Calculated properties

DFT-HSE06 gives V_O with 2 N substituting for 2 adjacent O, near the amorphous HfO₂/amorphous In₂O₃ interface (0.6 angstroms inside the In₂O₃ (amorphous) from interface 1) (remark: one site in one model; one charge is only metastable; the glass itself may hold the carrier; the defect moves or rebonds away from this site; includes a wider rearrangement of the stack; an unsure charge correction; this method missed its lab check) a thermodynamic charge-state transition energy (+3/+2) measured from the valence band top of amorphous In₂O₃ of 2.36 eV.